Computed values

Crystal & Theory & Remark & Result \\
\hline
glassy Si0.87B0.13O0.648N0.858 & r2SCAN with HSE06's shift & a learned potential made the glass & computed Tauc gap 5.05 eV; refractive index at 633 nm 1.792 \\
amorphous P8Se92 & r2SCAN with HSE06's shift & a learned potential made the glass; this method failed a lab check: Tauc gap, between like materials & computed Tauc gap 1.50 eV \\
glassy Ge38In16Te34Se12 & r2SCAN with HSE06's shift & a learned potential made the glass; this method failed a lab check: Tauc gap, between like materials & computed Tauc gap 0.360 eV \\
glassy B0.65Al0.35O1.018N0.321 & r2SCAN with HSE06's shift & a learned potential made the glass & computed Tauc gap 5.16 eV; refractive index at 633 nm 1.659 \\
glassy Ge30Te50Se20 & r2SCAN with HSE06's shift & a learned potential made the glass; this method failed a lab check: Tauc gap, between like materials & computed Tauc gap 0.702 eV \\
glassy Hf0.62Lu0.38O0.724N0.724 & r2SCAN with HSE06's shift & a learned potential made the glass & computed Tauc gap 3.19 eV; refractive index at 633 nm 2.430 \\
glassy 52.7Nb2O5–47.3TiO2 (mol%) & r2SCAN with HSE06's shift & a learned potential made the glass & computed Tauc gap 4.12 eV; refractive index at 633 nm 2.241 \\
glassy SiO1.333N0.444 & r2SCAN with HSE06's shift & a learned potential made the glass & computed Tauc gap 5.71 eV; refractive index at 633 nm 1.589 \\
glassy 66.7SiO2–19.3K2O–14Na2O (mol%) & r2SCAN with HSE06's shift & a learned potential made the glass & computed Tauc gap 5.38 eV; refractive index at 633 nm 1.491 \\
glassy Si0.83B0.17O1.166N0.5 & r2SCAN with HSE06's shift & a learned potential made the glass & computed Tauc gap 5.66 eV; refractive index at 633 nm 1.634 \\
glassy Ge25Te61Se14 & r2SCAN with HSE06's shift & a learned potential made the glass; this method failed a lab check: Tauc gap, between like materials & computed Tauc gap 0.679 eV \\
amorphous Ge20Se40Te40 & r2SCAN with HSE06's shift & a learned potential made the glass; this method failed a lab check: Tauc gap, between like materials & computed Tauc gap 0.962 eV \\